Calculations on an O atom (bonded to 3 In and 1 Zn; 3.44 Å from the defect) at an O vacancy (charge 0; the missing O was bonded to 2 In, 1 Ga and 1 Zn; nearest metals Zn at 1.4 Å, In at 2.3 Å, In at 2.4 Å, Ga at 2.4 Å and Zn at 3.5 Å) in amorphous oxide with a metal composition of In:Ga:Zn = 2:1:1 with r²SCAN (remark: not checked against measurements; a learned potential made the glass; it may ionize in a larger cell; with the core hole its sign may differ) yield an initial-state ΔBE(O 1s) vs. the O mean in the defect-free film of 0.09 eV and an O 1s binding energy shift without final-state effects, relative to the same atom in the absence of the defect of 0.17 eV.

With r²SCAN, we obtain for an O atom (bonded to 1 In, 1 Ga and 1 Zn; 3.82 Å from the defect) at interstitial H (charge +1; as a hydroxyl; nearest metals Zn at 2.3 Å, Ga at 2.5 Å, In at 2.7 Å, Zn at 2.8 Å and Ga at 3.0 Å) in amorphous oxide with a metal composition of In:Ga:Zn = 1:2:1 (remark: not checked against measurements; a learned potential made the glass; includes a lasting rearrangement of the glass; without the cell's charged background, about 0.2 eV higher per unit of positive charge; with the core hole its sign may differ) an initial-state ΔBE(O 1s) vs. the O mean in the defect-free film of -0.33 eV and an O 1s binding energy shift without final-state effects, relative to the same atom in the absence of the defect of -0.01 eV.

Calculations on an O atom (bonded to 1 In, 1 Ga and 1 Zn; 3.00 Å from the defect) at interstitial H (charge +1; as a hydroxyl; nearest metals Zn at 2.6 Å, In at 2.7 Å, In at 2.8 Å, Ga at 3.2 Å and Ga at 3.2 Å) in amorphous InGaZnO4 of low density (5.53 g/cm³) with r²SCAN (remark: not checked against measurements; a learned potential made the glass; includes a lasting rearrangement of the glass; without the cell's charged background, about 0.2 eV higher per unit of positive charge; with the core hole its sign may differ) yield an initial-state ΔBE(O 1s) vs. the O mean in the defect-free film of 0.18 eV and an O 1s binding energy shift without final-state effects, relative to the same atom in the absence of the defect of -0.02 eV.

Calculations on an O atom (bonded to 1 Ga and 2 Zn; to 1 In, 1 Ga and 2 Zn without the defect; 2.58 Å from the defect) at interstitial H (charge -1; as H on metal; nearest metals Ga at 1.6 Å, Zn at 1.9 Å, Ga at 2.5 Å, Zn at 3.2 Å and Zn at 3.5 Å) in amorphous oxide with a metal composition of In:Ga:Zn = 1:3:6 with r²SCAN (remark: not checked against measurements; a learned potential made the glass; usually not the lowest form at this charge; without the cell's charged background, about 0.2 eV higher per unit of positive charge; with the core hole its sign may differ) yield an initial-state ΔBE(O 1s) vs. the O mean in the defect-free film of -0.16 eV and an O 1s binding energy shift without final-state effects, relative to the same atom in the absence of the defect of -0.19 eV.

Calculations on an O atom (bonded to 3 In and 1 Ga; to 2 In and 1 Ga without the defect; 3.72 Å from the defect) at interstitial H (charge +1; as a hydroxyl; nearest metals In at 2.7 Å, In at 2.8 Å, In at 2.9 Å, In at 3.0 Å and In at 3.1 Å) in amorphous oxide with a metal composition of In:Ga:Zn = 4:1:1 with r²SCAN (remark: not checked against measurements; a learned potential made the glass; includes a lasting rearrangement of the glass; without the cell's charged background, about 0.2 eV higher per unit of positive charge; with the core hole its sign may differ) yield an initial-state ΔBE(O 1s) vs. the O mean in the defect-free film of 0.45 eV and an O 1s binding energy shift without final-state effects, relative to the same atom in the absence of the defect of 0.29 eV.

Calculations on an O atom (neighbours Ga at 1.79 Å (which has 4 O), Ga at 1.82 Å (4 O); 3.7 Å from the defect) at an O vacancy (charge +2; the missing O was bonded to 4 Ga; nearest metals Ga at 2.2 Å, Ga at 2.2 Å, Ga at 2.5 Å, Ga at 2.7 Å and Ga at 3.5 Å) in amorphous oxide of In and Ga in the atomic ratio 1:5 with r²SCAN (remark: not checked against measurements; a learned potential made the glass; without the cell's charged background, about 0.2 eV higher per unit of positive charge; with the core hole its sign may differ) yield an initial-state ΔBE(O 1s) vs. the O mean in the defect-free film of -0.84 eV and an O 1s binding energy shift without final-state effects, relative to the same atom in the absence of the defect of -0.94 eV.

With r²SCAN, we obtain for an O atom (bonded to 3 In; 3.09 Å from the defect) at interstitial H (charge +1; as a hydroxyl; nearest metals In at 2.5 Å, In at 2.5 Å, In at 3.0 Å, In at 3.0 Å and In at 3.0 Å) in amorphous oxide with a metal composition of In:Ga:Zn = 5:1:3 (remark: not checked against measurements; a learned potential made the glass; without the cell's charged background, about 0.2 eV higher per unit of positive charge; with the core hole its sign may differ) an initial-state ΔBE(O 1s) vs. the O mean in the defect-free film of -0.17 eV and an O 1s binding energy shift without final-state effects, relative to the same atom in the absence of the defect of -0.01 eV.

With r²SCAN, we obtain for an O atom (bonded to 1 In, 1 Ga and 2 Zn; 2.94 Å from the defect) at an O vacancy (charge 0; the missing O was bonded to 2 In, 1 Ga and 1 Zn; nearest metals Zn at 1.5 Å, In at 1.9 Å, Ga at 2.5 Å, In at 2.6 Å and Zn at 3.1 Å) in amorphous oxide with a metal composition of In:Ga:Zn = 2:1:2 (remark: not checked against measurements; a learned potential made the glass; with the core hole its sign may differ) an initial-state ΔBE(O 1s) vs. the O mean in the defect-free film of 0.36 eV and an O 1s binding energy shift without final-state effects, relative to the same atom in the absence of the defect of 0.12 eV.

Calculations on an O atom (neighbours Zn at 1.89 Å (which has 4 O), Zn at 2.07 Å (5 O), In at 2.10 Å (6 O), In at 2.42 Å (6 O); 2.61 Å from the defect) at interstitial H (charge -1; as H on metal; nearest metals Zn at 1.6 Å, Zn at 1.9 Å, In at 2.9 Å, Zn at 3.0 Å and Zn at 3.0 Å) in amorphous In-Zn oxide (In:Zn = 1:3) with r²SCAN (remark: not checked against measurements; a learned potential made the glass; usually not the lowest form at this charge; without the cell's charged background, about 0.2 eV higher per unit of positive charge; with the core hole its sign may differ) yield an initial-state ΔBE(O 1s) vs. the O mean in the defect-free film of -0.67 eV and an O 1s binding energy shift without final-state effects, relative to the same atom in the absence of the defect of -0.65 eV.

With r²SCAN, we obtain for an O atom (bonded to 3 In; 2.97 Å from the defect) at interstitial H (charge -1; as H on metal; nearest metals In at 1.9 Å, In at 2.0 Å, In at 2.7 Å, In at 2.9 Å and In at 3.4 Å) in amorphous oxide of In and Zn in the atomic ratio 5:1 (remark: not checked against measurements; a learned potential made the glass; usually not the lowest form at this charge; includes a lasting rearrangement of the glass; without the cell's charged background, about 0.2 eV higher per unit of positive charge; with the core hole its sign may differ) an initial-state ΔBE(O 1s) vs. the O mean in the defect-free film of -0.64 eV and an O 1s binding energy shift without final-state effects, relative to the same atom in the absence of the defect of -0.29 eV.

With r²SCAN, we obtain for an O atom (bonded to 1 In and 3 Zn; 2.71 Å from the defect) at interstitial H (charge +1; as a hydroxyl; nearest metals Zn at 2.5 Å, In at 2.7 Å, Zn at 2.7 Å, In at 2.8 Å and Zn at 2.8 Å) in amorphous In-Ga-Zn oxide (In:Ga:Zn = 3:1:1) (remark: not checked against measurements; a learned potential made the glass; without the cell's charged background, about 0.2 eV higher per unit of positive charge; with the core hole its sign may differ) an initial-state ΔBE(O 1s) vs. the O mean in the defect-free film of 0.14 eV and an O 1s binding energy shift without final-state effects, relative to the same atom in the absence of the defect of -0.09 eV.

Calculations on an O atom (bonded to 1 Ga and 3 Zn; 3.56 Å from the defect) at interstitial H (charge +1; as a hydroxyl; nearest metals Ga at 2.5 Å, Zn at 2.5 Å, Zn at 2.5 Å, Zn at 2.6 Å and Zn at 2.9 Å) in amorphous In-Ga-Zn oxide (In:Ga:Zn = 1:1:4) with r²SCAN (remark: not checked against measurements; a learned potential made the glass; without the cell's charged background, about 0.2 eV higher per unit of positive charge; with the core hole its sign may differ) yield an initial-state ΔBE(O 1s) vs. the O mean in the defect-free film of 0.16 eV and an O 1s binding energy shift without final-state effects, relative to the same atom in the absence of the defect of 0.06 eV.

Calculations on an O atom (bonded to 2 In and 1 Ga; 3.43 Å from the defect) at interstitial H (charge -1; as a hydroxyl; nearest metals In at 2.6 Å, Ga at 2.8 Å, Ga at 2.8 Å, In at 2.9 Å and Ga at 3.0 Å) in amorphous In-Ga oxide (In:Ga = 3:1) with r²SCAN (remark: not checked against measurements; a learned potential made the glass; it may ionize in a larger cell; metals trap two of the electrons, and in HSE06 such forms are almost never as stable as charge +1; without the cell's charged background, about 0.2 eV higher per unit of positive charge; with the core hole its sign may differ) yield an initial-state ΔBE(O 1s) vs. the O mean in the defect-free film of -0.10 eV and an O 1s binding energy shift without final-state effects, relative to the same atom in the absence of the defect of -0.17 eV.

With r²SCAN, we obtain for an O atom (bonded to 3 In; 2.88 Å from the defect) at interstitial H (charge +1; as a hydroxyl; nearest metals In at 2.4 Å, In at 2.7 Å, In at 2.8 Å, In at 2.9 Å and In at 3.3 Å) in amorphous oxide of In and Zn in the atomic ratio 2:1 (remark: not checked against measurements; a learned potential made the glass; without the cell's charged background, about 0.2 eV higher per unit of positive charge; with the core hole its sign may differ) an initial-state ΔBE(O 1s) vs. the O mean in the defect-free film of 0.03 eV and an O 1s binding energy shift without final-state effects, relative to the same atom in the absence of the defect of 0.22 eV.

Calculations on an O atom (neighbours Ga at 1.88 Å (which has 5 O), Ga at 2.02 Å (6 O), In at 2.17 Å (6 O), In at 2.33 Å (6 O); 2.68 Å from the defect) at an O vacancy (charge +2; the missing O was bonded to 1 In and 2 Ga; nearest metals Ga at 2.1 Å, In at 2.1 Å, Ga at 2.2 Å, Ga at 2.6 Å and Ga at 3.4 Å) in amorphous oxide of In and Ga in the atomic ratio 1:2 with r²SCAN (remark: not checked against measurements; a learned potential made the glass; includes a lasting rearrangement of the glass; without the cell's charged background, about 0.2 eV higher per unit of positive charge; with the core hole its sign may differ) yield an initial-state ΔBE(O 1s) vs. the O mean in the defect-free film of 0.34 eV and an O 1s binding energy shift without final-state effects, relative to the same atom in the absence of the defect of 0.88 eV.

With r²SCAN, we obtain for an O atom (bonded to 2 In and 2 Zn; 3.57 Å from the defect) at an O vacancy holding two H (charge +2; as one H on metal and a hydroxyl; the missing O was bonded to 4 In; nearest metals In at 2.1 Å, In at 2.3 Å, In at 2.6 Å, In at 2.6 Å and In at 3.3 Å) in amorphous oxide with a metal composition of In:Ga:Zn = 4:2:3 (remark: not checked against measurements; a learned potential made the glass; without the cell's charged background, about 0.2 eV higher per unit of positive charge; with the core hole its sign may differ) an initial-state ΔBE(O 1s) vs. the O mean in the defect-free film of -0.11 eV and an O 1s binding energy shift without final-state effects, relative to the same atom in the absence of the defect of 0.15 eV.

Calculations on an O atom (of a hydroxyl; neighbours In at 2.17 Å (which has 6 O), In at 2.37 Å (6 O), In at 2.45 Å (5 O); H at 0.976 Å; 0.98 Å from the defect) at an O vacancy holding two H (charge +2; as one H on metal and a hydroxyl; the missing O was bonded to 4 In; nearest metals In at 2.0 Å, In at 2.3 Å, In at 2.4 Å, In at 3.0 Å and In at 3.7 Å) in In2O3 (amorphous) with r²SCAN (remark: not checked against measurements; a learned potential made the glass; without the cell's charged background, about 0.2 eV higher per unit of positive charge; with the core hole its sign may differ) yield an initial-state ΔBE(O 1s) vs. the O mean in the defect-free film of 1.11 eV and an O 1s binding energy shift without final-state effects, relative to the same atom in the absence of the defect of 1.40 eV.

Calculations on an O atom (bonded to 3 In and 1 Ga; 3.17 Å from the defect) at interstitial H (charge +1; as a hydroxyl; nearest metals Ga at 2.4 Å, Ga at 2.7 Å, In at 2.8 Å, Ga at 3.1 Å and Ga at 3.4 Å) in amorphous oxide with a metal composition of In:Ga:Zn = 3:2:1 with r²SCAN (remark: not checked against measurements; a learned potential made the glass; without the cell's charged background, about 0.2 eV higher per unit of positive charge; with the core hole its sign may differ) yield an initial-state ΔBE(O 1s) vs. the O mean in the defect-free film of 0.55 eV and an O 1s binding energy shift without final-state effects, relative to the same atom in the absence of the defect of 0.24 eV.

With r²SCAN, we obtain for an O atom (bonded to 2 In and 1 Ga; 3.20 Å from the defect) at an O vacancy holding one H (charge +1; as H on metal; the missing O was bonded to 2 In and 1 Ga; nearest metals In at 1.8 Å, In at 2.0 Å, Ga at 2.8 Å, In at 3.6 Å and Ga at 3.7 Å) in amorphous oxide of In and Ga in the atomic ratio 1:1 (remark: not checked against measurements; a learned potential made the glass; includes a lasting rearrangement of the glass; without the cell's charged background, about 0.2 eV higher per unit of positive charge; with the core hole its sign may differ) an initial-state ΔBE(O 1s) vs. the O mean in the defect-free film of -0.03 eV and an O 1s binding energy shift without final-state effects, relative to the same atom in the absence of the defect of 0.14 eV.

Calculations on an O atom (bonded to 2 In, 1 Ga and 1 Zn; 2.96 Å from the defect) at interstitial H (charge +1; as a hydroxyl; nearest metals Zn at 2.6 Å, Ga at 2.7 Å, Zn at 2.8 Å, Zn at 2.8 Å and In at 2.9 Å) in amorphous In-Ga-Zn oxide (In:Ga:Zn = 5:1:6) with r²SCAN (remark: not checked against measurements; a learned potential made the glass; without the cell's charged background, about 0.2 eV higher per unit of positive charge; with the core hole its sign may differ) yield an initial-state ΔBE(O 1s) vs. the O mean in the defect-free film of 0.00 eV and an O 1s binding energy shift without final-state effects, relative to the same atom in the absence of the defect of 0.12 eV.

With r²SCAN, we obtain for an O atom (bonded to 2 Ga and 2 Zn; 3.97 Å from the defect) at an O vacancy holding one H (charge +1; as H on metal; the missing O was bonded to 1 In, 1 Ga and 2 Zn; nearest metals Ga at 1.7 Å, Zn at 2.1 Å, Zn at 2.3 Å, In at 2.8 Å and Ga at 3.5 Å) in amorphous oxide with a metal composition of In:Ga:Zn = 1:3:2 (remark: not checked against measurements; a learned potential made the glass; without the cell's charged background, about 0.2 eV higher per unit of positive charge; with the core hole its sign may differ) an initial-state ΔBE(O 1s) vs. the O mean in the defect-free film of 0.22 eV and an O 1s binding energy shift without final-state effects, relative to the same atom in the absence of the defect of 0.30 eV.

With r²SCAN, we obtain for an O atom (bonded to 2 In and 2 Zn; 3.18 Å from the defect) at an O vacancy holding one H (charge -1; as H on metal; the missing O was bonded to 4 In; nearest metals In at 1.9 Å, In at 2.2 Å, In at 2.3 Å, In at 2.7 Å and Zn at 2.9 Å) in amorphous In-Zn oxide (In:Zn = 1:2) (remark: not checked against measurements; a learned potential made the glass; it may ionize in a larger cell; metals trap two of the electrons, and in HSE06 such forms are almost never as stable as charge +1; without the cell's charged background, about 0.2 eV higher per unit of positive charge; with the core hole its sign may differ) an initial-state ΔBE(O 1s) vs. the O mean in the defect-free film of 0.17 eV and an O 1s binding energy shift without final-state effects, relative to the same atom in the absence of the defect of -0.06 eV.

With r²SCAN, we obtain for an O atom (of a hydroxyl; neighbours Ga at 1.91 Å (which has 5 O), Zn at 2.08 Å (5 O); H at 0.971 Å; 0.97 Å from the defect) at interstitial H (charge +1; as a hydroxyl; nearest metals Ga at 2.4 Å, Zn at 2.5 Å, Ga at 2.5 Å, Ga at 2.8 Å and In at 2.9 Å) in amorphous oxide with a metal composition of In:Ga:Zn = 2:2:1 (remark: not checked against measurements; a learned potential made the glass; includes a lasting rearrangement of the glass; without the cell's charged background, about 0.2 eV higher per unit of positive charge; with the core hole its sign may differ) an initial-state ΔBE(O 1s) vs. the O mean in the defect-free film of 0.23 eV and an O 1s binding energy shift without final-state effects, relative to the same atom in the absence of the defect of 0.62 eV.

With r²SCAN, we obtain for an O atom (bonded to 1 In, 1 Ga and 2 Zn; 3.72 Å from the defect) at interstitial H (charge -1; as a hydroxyl; nearest metals Ga at 2.5 Å, In at 2.8 Å, Zn at 2.8 Å, Zn at 3.2 Å and Ga at 3.3 Å) in amorphous oxide with a metal composition of In:Ga:Zn = 3:1:2 (remark: not checked against measurements; a learned potential made the glass; it may ionize in a larger cell; metals trap two of the electrons, and in HSE06 such forms are almost never as stable as charge +1; without the cell's charged background, about 0.2 eV higher per unit of positive charge; with the core hole its sign may differ) an initial-state ΔBE(O 1s) vs. the O mean in the defect-free film of 0.02 eV and an O 1s binding energy shift without final-state effects, relative to the same atom in the absence of the defect of 0.09 eV.